Calculated properties

formula	symmetry	case	theory	remark	result
PbHg3S3Te	R3m	-	HSE06	-	calculated lowest direct bandgap 0.591 eV
InScAl2N4	I-4m2	cell parameters taken from YScAl2N4	optB86b-vdW	-	me* 0.19 m_0
BaAs3	P2_1/c	cell parameters taken from BaP3	PBEsol	-	direction-averaged hole mass mh (harmonic mean) 0.596 m_0; median of the energy distribution of optical transitions 2.328 eV
Ti4GaC2S	P-6m2	-	HSEsol	-	atomic volume 13 Å³/atom
HfZrIr2Co2Pb2	P-4m2	-	r2SCAN	doubtful: it relaxed to a cell whose proportions differ from the given one's by over 8%	shear sound speed (polycrystalline) 1.905 km s⁻¹; θD from the mean sound velocity 247.2 K
V3PdCu	I4mm	+1.5% biaxial strain in the (001) plane	vdW-DF2	-	D(E) averaged from about 0.2 eV below to about 0.2 eV above EF 0.890 states/eV per atom
GaAlSe2	P-6m2	-	r2SCAN+rVV10	-	formation energy per atom -0.7 eV atom⁻¹
La4Ru4AlGa	C2	-	LDA	-	calculated E_gap 0.0 eV
AgNCO	R3m	cell parameters taken from NaNCO	evGW@r2SCAN	-	calculated lowest direct bandgap 4.664 eV
WInO4	P-3m1	-	HSE06+BSE	doubtful: the result may have an error that comes from the set-up or the analysis	first bright exciton energy EX 4.226 eV
SrCd2Hg6	Immm	-	PBEsol	doubtful: the k-mesh, or the interpolation on it, may be too coarse	a-axis length 3.820 Å; unit cell dimension b 8.322 Å; unit cell dimension c 13.97 Å
MgFePd6	I4mm	-	r2SCAN	-	net magnetization 0.6 μB/atom
Mn2GaAl	P4/mmm	-	HSE03	-	calculated E_gap 0.0 eV
FePt2Ni	P4/mmm	+4.5% shear, axes [110] and [001]	PBEsol	-	D(E) averaged from about 0.2 eV below to about 0.2 eV above EF 0.876 states/eV per atom; mean Fermi velocity ⟨vF⟩ 3.285 10⁵ m/s; spin polarization P close to the Fermi level -52.76 %; largest local magnetic moment (spin contribution) 3.165 μ_B; strain energy Es 11.11 meV/atom; tangential stress 5.943 GPa
TiFe2Ga	Fm-3m	-	r2SCAN+SOC	doubtful	D(E) averaged from about 0.2 eV below to about 0.2 eV above EF 1.147 states/eV per atom; largest local magnetic moment (spin contribution) 2.502 μ_B; maximum on-site orbital magnetic moment (absolute value) 0.083 μ_B
Nb5Al3C	P6_3/mcm	-	r2SCAN	-	crystal density 6.563 g/cc; average nearest-neighbor distance 2.492 Å; a-axis length 7.832 Å; unit cell dimension c 5.310 Å; mean first-shell distance ⟨R⟩ for the Nb site 2.576 Å